r2SCAN meta-GGA gives Na2Cu3O4 (Pnma, #62) a D_calc of 4.58 g/cm³, an energy relative to competing phases of 13 meV per atom, an E_coh of 3.86 eV atom⁻¹ and a Fermi-level density of states of 0.25 per eV per atom. r2SCAN meta-GGA predicts that Sr2CoN2 (I4/mmm, #139) has a D_calc of 4.70 g/cm³, an energy relative to competing phases of -3 meV per atom and an E_coh of 4.26 eV atom⁻¹. r2SCAN meta-GGA gives Sr4Nb3O10 (I4/mmm, #139) a D_calc of 5.61 g/cm³, an E_coh of 6.30 eV atom⁻¹ and a Fermi-level density of states of 0.244 per eV per atom. r2SCAN meta-GGA predicts that magnesium dimolybdate (R-3, #148) has a D_calc of 2.87 g/cm³, an energy relative to competing phases of 15 meV per atom and an E_coh of 5.59 eV atom⁻¹. r2SCAN meta-GGA gives TaMoC (C2/m, #12) a D_calc of 12.16 g/cm³, an energy relative to competing phases of 54 meV per atom, an E_coh of 7.48 eV atom⁻¹ and a Fermi-level density of states of 0.37 per eV per atom. r²SCAN+rVV10 gives Heusler Co2MnSi (Fm-3m, #225) a D_calc of 7.73 g/cm³, an energy relative to competing phases of -124 meV per atom, an E_coh of 5.06 eV atom⁻¹ and a Fermi-level density of states of 0.28 per eV per atom. r2SCAN meta-GGA predicts that BaFeTe3 (P2_1/c, #14) has a D_calc of 5.79 g/cm³, an energy relative to competing phases of 102 meV per atom and an E_coh of 3.51 eV atom⁻¹. r²SCAN+rVV10 gives NbRuSe4 (C2/m) a D_calc of 6.53 g/cm³ and an E_coh of 4.80 eV atom⁻¹.